| Formula | Space group | Functional | Result |
|---|---|---|---|
| ordered CdSe0.5S0.5 | P-4m2 | r²SCAN+rVV10 | principal EFG component V_zz at the Cd site -1.04 ×10²¹ V/m²; EFG asymmetry (Cd) 0.87; principal EFG component V_zz at the Se site 2.99 ×10²¹ V/m²; EFG asymmetry (Se) 0.00; principal EFG component V_zz at the S site -1.38 ×10²¹ V/m²; EFG asymmetry (S) 0.00 |
| La4Cu2N | I4/mmm | r2SCAN meta-GGA | real part of the dielectric function at 633 nm 0.83; imaginary part of the dielectric function at 633 nm 16 |